0.25 ML O(hcp)/Ru(0001)-(2×2), C atom (bonded to H, 2 C and Hf; one of 8 alike) of intact adsorbed Hf(MeCp)2Me(OMe), adsorbed at an areal density of 0.57/nm²; r2SCAN ΔSCF on r2SCAN+rVV10 geometries (remark: its lab check passed, but had no case like this; at best metastable, as a reacted form is lower); core-level C 1s binding energy (from the Fermi level, calibrated to one measured line): 284.48 eV
amorphous In-Zn oxide (In:Zn = 2:1), In atom (bonded to 6 O; 3.99 Å from the defect) at an O vacancy (charge 0; the missing O was bonded to 3 In; nearest metals In at 1.9 Å, In at 2.0 Å, In at 2.5 Å, Zn at 3.0 Å and Zn at 3.1 Å); LAK on r2SCAN geometries (remark: such values missed their lab check, which had only other elements; a learned potential made the glass); quadrupole coupling C_Q of ¹¹⁵In: -221 MHz
diffusion of the interstitial B along the (103)[010] symmetric tilt grain boundary in C11b WSi2; DFT-PBEsol (remark: not checked against measurements); migration barrier (along [010]): 2.89 eV; migration barrier (along [-301]): 3.12 eV; migration barrier in the easiest direction minus the bulk's: 1.35 eV; migration barrier in the easiest direction minus the bulk's, plus the segregation energy: -0.16 eV
zircon (ZrSiO4), vacancy-F pair (v_O–F_O), minimum-energy configuration at every charge state; DFT-r2SCAN (remark: not checked against measurements); lowest principal value of the elastic dipole (positive if it expands the crystal) (charge -1, Fermi level at the valence band top): -3.5 eV; middle principal value of the elastic dipole (positive if it expands the crystal) (charge -1, Fermi level at the valence band top): -1.7 eV; highest principal value of the elastic dipole (positive if it expands the crystal) (charge -1, Fermi level at the valence band top): 4.8 eV
the reaction TiF4* + Si* → TiF3* + SiF* on Si/Ti-terminated Ti5Si3(0001); harmonic transition-state theory on RPBE//rev-vdW-DF2 (remark: the program warned about an electronic state; a lower path, on which other bonds change too, may exist); log10 of the forward rate constant in s⁻¹ (200 °C, per site at unit coverages): -0.8; log10 of the forward rate constant in s⁻¹ (300 °C, per site at unit coverages): 1.5; log10 of the forward rate constant in s⁻¹ (400 °C, per site at unit coverages): 3.2; log10 of the backward rate constant in s⁻¹ (300 °C, per site at unit coverages): -0.8
amorphous In-Ga oxide (In:Ga = 1:5), Ga atom (bonded to 4 O; 3.87 Å from the defect) at an O vacancy holding two H (charge 0; as two H on metals; the missing O was bonded to 3 Ga; nearest metals Ga at 1.9 Å, Ga at 2.0 Å, Ga at 2.1 Å, Ga at 3.7 Å and Ga at 3.9 Å); LAK on r2SCAN geometries (remark: such values missed their lab check; a learned potential made the glass); quadrupole coupling C_Q of ⁷¹Ga: 23.9 MHz
clean Ir(111) surface, band of the skeletal bend at N bonded to two C, Ir and Ti (mixed with the skeletal bend at Ti bonded to three Ir and three N; the lower in wavenumber of 2 such; 2 modes per cell) at the reacting site after the step Ti(NMe2)4 → Ti(NMe2)3* + NMe2*, A_cell = 1.0 nm²; rev-vdW-DF2 (remark: such values missed their lab check in r2SCAN+rVV10; the product may have lower forms); harmonic wavenumber (intensity-weighted mean): 455 cm-1
amorphous mixed oxide of indium, gallium and zinc in the atomic proportions 3:1:1, O atom (neighbours Zn at 1.84 Å (which has 4 O), Ga at 1.87 Å (4 O), In at 2.16 Å (6 O); 2.16 Å from the defect) at an O vacancy (charge +2; the missing O was bonded to 1 In, 1 Ga and 1 Zn; nearest metals In at 2.1 Å, Ga at 2.1 Å, Zn at 2.4 Å, In at 3.2 Å and Ga at 3.3 Å); LAK with a full core hole on r2SCAN geometries (remark: such values missed their lab check; a learned potential made the glass); shift of the onset of the O K-edge absorption (relative to the same atom without the defect): -0.19 eV; shift of the centroid of the O K-edge absorption (relative to the same atom without the defect): 0.10 eV
Si vacancy with added H near the interface of HfO2 on Si(001), 3.1 Å below the upper HfO2/Si(001) interface (interface 1), in the Si; DFT-HSE06 (remark: one site in one model; the passivant doesn't stay bonded at the defect; the defect moves or rebonds away from this site; its depth differs with its charge; this method missed its lab check); isotropic Si-29 hyperfine coupling of the atom with the most spin (charge state +2): -446.0 MHz
gas-phase proton-transfer ligand exchange between VOCl3 and CH3CH(CH3)OH forming VO(CH3CH(CH3)O)Cl2 + HCl; transition-state theory with Eckart tunneling on PBE0-D3(BJ)//ωB97X-D3(BJ) (remark: the same calculation in ωB97M-V missed its lab check on rates); log10 of the rate constant in cm³ molecule⁻¹ s⁻¹ (100 °C, high-pressure limit): -18.6; log10 of the rate constant in cm³ molecule⁻¹ s⁻¹ (200 °C, high-pressure limit): -18.0; log10 of the rate constant in cm³ molecule⁻¹ s⁻¹ (300 °C, high-pressure limit): -17.5; log10 of the rate constant in cm³ molecule⁻¹ s⁻¹ (400 °C, high-pressure limit): -17.1
perovskite (KTaO3)_8 containing 6 substitutional Nb at Ta positions, one quasi-random cell, stress-free, space group Cm, pseudocubic axes a ≤ b ≤ c, single domain at 0 K and fixed strain; DFT (LDA) (remark: the same calculation in r2SCAN+rVV10 missed its lab check; seems to include a switch that may be irreversible; the cell is polar, so this may be a frozen ferroelectric's response; one mode may be slightly unstable; the soft mode is very sensitive to the pseudopotentials); permittivity between fields of ±1 MV/cm (along b): 229; polarization induced by 1 MV/cm (along b, in the stiffer sense): 7.55 μC/cm²; energy density stored at 1 MV/cm (along b, in the stiffer sense): 3.20 J/cm³; polarization induced by 1 MV/cm (along b, in the softer sense): 32.79 μC/cm²; energy density stored at 1 MV/cm (along b, in the softer sense): 2.87 J/cm³
cobalt interstitial in amorphous La2O3, total cell charge +2, mean over cells of the lowest-energy site; DFT-r2SCAN (remark: a learned potential made the glass); Bader charge of Co: 1.10 e; net spin moment: 3 μB
GaAlAs2 (P-4m2) with Mg on 6.25% of the Al sites (6.8×10²⁰ cm⁻³), ordered alloy, periodic array of neutral dopants, at the undoped r2SCAN lattice, no spin-orbit coupling; DFT-r2SCAN (remark: not checked against measurements); Fermi level below the valence band edge (undoped host with as many holes in rigid bands): 0.186 eV; density of states at the Fermi level (undoped host with as many holes in rigid bands): 5.9e+21 per eV per cm³
amorphous Ga-Zn oxide (Ga:Zn = 1:2), O atom (bonded to 1 Ga and 2 Zn; 3.85 Å from the defect) at an O vacancy (charge +2; the missing O was bonded to 1 Ga and 3 Zn; nearest metals Zn at 2.3 Å, Zn at 2.8 Å, Zn at 3.3 Å, Zn at 3.3 Å and Zn at 3.6 Å); LAK on r2SCAN geometries (remark: such values missed their lab check; a learned potential made the glass; includes a lasting rearrangement of the glass); quadrupole coupling C_Q of ¹⁷O: 4.89 MHz
bare WC(0001), ending in W, recoil ejection of W from the surface, primary knock-on atom W in the topmost position, 3 W–C bonds to the slab, directed along the normal toward vacuum, 0.88 nm² cell, 0 K; r2SCAN molecular dynamics (remark: not checked against measurements; the free atom's calculated spin isn't the real one's); outward kinetic energy left to the W once it has escaped (estimated after a recoil of 13.21 eV): 0.14 eV; outward kinetic energy left to the W once it has escaped (estimated after a recoil of 13.94 eV): 0.81 eV; outward kinetic energy left to the W once it has escaped (estimated after a recoil of 17.59 eV): 4.44 eV
clean W(110) surface, C atom (bonded to H, 2 C and Mg; one of 2 alike) of intact adsorbed MgCp2, adsorbed at an areal density of 0.88/nm²; r2SCAN ΔSCF on r2SCAN+rVV10 geometries (remark: its lab check passed, but had no case like this; partly dissociated, with a bond stretched by over 18%); core-level C 1s binding energy (from the Fermi level, calibrated to one measured line): 284.29 eV
amorphous mixed oxide of indium, gallium and zinc in the atomic proportions 3:2:1, O atom (neighbours Ga at 1.88 Å (which has 4 O), Ga at 1.88 Å (4 O), Ga at 2.05 Å (5 O)), quenched structure 3, no defects, broadening of 1 eV, energy axis shifted so the ZnO peak matches experiment; LAK with a full core hole on r2SCAN geometries (remark: not checked against measurements; a learned potential made the glass); peak cross-section of the O K-edge absorption (1st of 3 peaks): 0.88 Mb; peak cross-section of the O K-edge absorption (2nd of 3 peaks): 0.90 Mb; peak cross-section of the O K-edge absorption (3rd of 3 peaks): 0.94 Mb
a-InZnO (In:Zn = 1:2), O atom (neighbours Zn at 1.92 Å (which has 4 O), Zn at 1.95 Å (4 O), In at 2.09 Å (6 O); 3.96 Å from the defect) at an O vacancy (charge 0; the missing O was bonded to 2 In and 2 Zn; nearest metals In at 1.5 Å, Zn at 1.9 Å, In at 2.6 Å, Zn at 3.0 Å and Zn at 3.0 Å); r2SCAN with a full core hole (remark: such values missed their lab check; a learned potential made the glass); shift of the onset of the O K-edge absorption (relative to the same atom without the defect): -0.09 eV; shift of the centroid of the O K-edge absorption (relative to the same atom without the defect): 0.10 eV
perovskite SrZrO3 with 1 Ge for Zr in 8 formula units, stress-free, space group P-1, pseudocubic axes a ≤ b ≤ c, single domain at 0 K and fixed strain; DFT (LDA) (remark: the same calculation in r2SCAN+rVV10 missed its lab check); mean static permittivity: 35.5; static permittivity along a: 36.6; static permittivity along b: 35.7; static permittivity along c: 34.1
niobium (space group Im-3m), under uniaxial tension along [100], all other stress components relaxed; DFT-r2SCAN (remark: past the first instability in r2SCAN); true tensile stress (at 5% tensile strain): 7.36 GPa
otherwise clean Si(001)-2×1, strained by −1.5% in its plane, reaction SiH3* → SiH2* + H* (decomposition of an adsorbed fragment; the group's H moves to a surface Si atom that is three or more bonds from its site, and its Si atom bonds to a surface Si atom that is two bonds from its site) at the two atoms of one dimer (Si-SiH3 and Si-H), 2.29 nm² cell; rev-vdW-DF2//r2SCAN+rVV10 (remark: not checked against measurements; a bare dimer is flat rather than buckled in some state); reaction energy: -0.33 eV; reaction energy (to the product, at the best site found): -0.79 eV
am-SiO2 with 4.1 F per nm² of surface, ligand transfer F* + Ga(NMe2)3 → NMe2* + GaF(NMe2)2, which hands NMe2 to a top Si atom (originally bonded to 3 O and 1 F), A = 1.45 nm² per surface cell; rev-vdW-DF2//r2SCAN+rVV10 (remark: not checked against measurements; one patch of a glass that a learned potential made; other bonds change too; the surface is metastable, as it has a lower form); reaction energy (from the separated reactants to the separated products): -0.02 eV; reaction energy (from the separated reactants to the adsorbed products, before desorption): -0.79 eV; desorption energy of the gaseous product: 0.77 eV
GaP (F-43m) with Te replacing 1.56% of the P atoms (3.9×10²⁰ cm⁻³), without spin-orbit coupling, periodic arrangement of neutral dopant atoms, undoped bulk r2SCAN cell dimensions; DFT-r2SCAN (remark: not checked against measurements; the sampled k-points may miss some valleys); Fermi level above the conduction band edge (undoped host with as many electrons in jellium): 0.141 eV
copper (space group Fm-3m), (111) cleavage through a layer of substitutional Sn on Cu sites, 6.03 Sn atoms/nm² (1 per 3 primitive surface cells), charge-neutral supercell, cleaved between atomic layers 2.06 Å apart; DFT-r2SCAN (remark: this method missed its lab check); change in the relaxed work of separation per Sn atom (its segregation energy from the crystal to the new surface, negative if it embrittles): -1.51 eV; relative change in the relaxed work of separation (from the pure crystal's): -46.4 %
N(CH3)2 adsorbed on Si-terminated tetragonal MoSi2(112) precovered with 1.2 N(CH3)2 per nm², lateral cell area: 1.65 nm²; rev-vdW-DF2; shortest bond from adsorbate N to surface Si: 1.73 Å; longest C-H bond length within the adsorbate: 1.11 Å; C-N bond length within the adsorbate: 1.45 Å
a single Ta adatom on Ni(111) under 1.5% of biaxial compression; RPBE; distance to the nearest Ni atom (at its lowest site): 2.25 Å; height above the clean surface's outermost atom (at its lowest site): 1.68 Å; Bader charge (at its lowest site): 0.83 e; magnitude of its Hirshfeld spin moment (at its lowest site): 0.21 μB
near-interface oxygen vacancy in a-Al2O3/a-SiO2, 6.1 Å into the amorphous SiO2 from interface 1, total charge 0, reaction: among the atoms of Si-Si + a free H atom, a step that forms Si-H; r2SCAN+rVV10 + transition-state theory with a kT/h prefactor (remark: one path at one site in one model; a more direct path may be much lower; may include a change elsewhere in the stack; not checked against measurements); log10 of the zero-point-corrected reverse rate per second (at 125 °C): -27.8; log10 of the zero-point-corrected reverse rate per second (at 400 °C): -10.9
α-quartz germania, interstitial Sn (Sn_i) diffusion, path: the lowest for long-range travel along one line, charge +4; DFT-PBEsol (remark: depends on the cell's size; a rival form or path lies close; not checked against measurements); lowest principal value of the saddle's elastic dipole less the ground state's orientation average (positive if it expands the crystal): -4.3 eV; middle principal value of the saddle's elastic dipole less the ground state's orientation average (positive if it expands the crystal): 2.4 eV; highest principal value of the saddle's elastic dipole less the ground state's orientation average (positive if it expands the crystal): 4.1 eV
BeCu (space group Pm-3m), (110)[1-11] shear loading, all other σij = 0; DFT-r2SCAN (remark: the structure may change to another form before the highest stress); distance between the Cu-Cu neighbours that the load stretches most (at 20.1% shear strain): 3.067 Å; distance between the Cu-Cu neighbours that the load stretches most (at 21% shear strain): 3.086 Å; distance between the Cu-Cu neighbours that the load stretches most (at 24.5% shear strain): 3.158 Å; distance between the Cu-Cu neighbours that the load stretches most (at 26.2% shear strain): 3.191 Å; distance between the Cu-Cu neighbours that the load stretches most (at 28% shear strain): 3.222 Å
cyclo[CCCHCHCH] adsorbed on Co/Si-terminated CoSi2(110); rev-vdW-DF2 (remark: the surface itself rearranges); net Bader charge on the adsorbate: -1.57 e; work function change on adsorption (one adsorbate per 1.21 nm²): -0.49 eV; highest harmonic wavenumber of the adsorbate: 3134 cm-1
reaction [TiO(OH)4]²⁻ + C6H6O3 ⇌ [TiO(C6H5O3)(OH)3]²⁻ + H2O in aqueous solution, ligand, in any protonation state: maltolate; r2SCAN-D4/SMD//B3LYP-D4 with 12 explicit outer waters (remark: not checked against measurements, and ωB97M-V/SMD's mean absolute error on binding constants is 2.5 log units); log10 of the equilibrium constant at 25 °C: 6.7
diamond (carbon), Mg-B pair (Mg_C–B_C), charge 0, spin 1/2, about Cs symmetry, nucleus: C with 4 C at 1.53 to 1.55 Å, 2.33 Å from the atom with the most spin; DD-PBE0 on HSE06 geometries; isotropic ¹³C hyperfine coupling a: 26.4 MHz; axial ¹³C hyperfine coupling b (A∥ = a + 2b): 4.91 MHz; net spin on the atom (in its Voronoi cell): 0.036 electrons